DFT results

formula	space group	case	functional	calculated bandgap [eV]
KRbSe	Pnma, no. 62	start: r²SCAN	GW (G0W0@r2SCAN)	4.0
Bi3HgMg2Rb3	Cmme, no. 67	-	r2SCAN+rVV10	0.6
LiVO6H6	R3, no. 146	-	r2SCAN+U+rVV10	2.0
TiSrTeO6	P312, no. 149	-	HSE06	4.4